Task: estimate the r2SCAN+rVV10 result for the reaction In-O + NH3 → In-NH2 + H-O of one molecule with one In-O bond in In₂O₃ with an amorphous structure (at one 2.1 Å bond picked for a low transition state, with the attacked In bonded to 5 O, and the leaving O to 4 In at angles of 109°, 122° and 123° to the bond, before the molecule comes) (remark: a learned potential made the glass).
Answer: Bader charge on In at the site of attack 1.89 e and AIM charge on the departing oxygen atom -1.26 e

Q: What does r2SCAN+rVV10 give for the reaction In-O + H2 → In-H + H-O of one molecule with one In-O bond in InGaZnO₄ with an amorphous structure (at one 2.09 Å bond picked for a low transition state, with the attacked In bonded to 5 O, and the leaving O to 1 Zn and 2 In at angles of 93° and 132° to the bond, at the transition state) (remark: a learned potential made the glass; other bonds change too; reducing the cations instead may be far more favourable)?
A: The Bader charge on In at the site of attack is 1.89 e, the AIM charge on the departing oxygen atom is -1.21 e, the atoms-in-molecules (AIM) net charge of the molecule's attacking hydrogen is -0.28 e and the Bader charge on the transferred H atom is 0.29 e.